First-principles data

When tetragonal NiPdCaP$_{2}$ [I$\bar{4}$m2] ([001] axis strained uniaxially by +2.4%) is calculated with DFT (r2SCAN), the N(E) within ~0.2 eV of E$_{F}$ is 0.446 states/eV per atom, the strain energy is 4.719 meV atom⁻¹ and the σ (uniaxial, tension positive) is 3.889 GPa.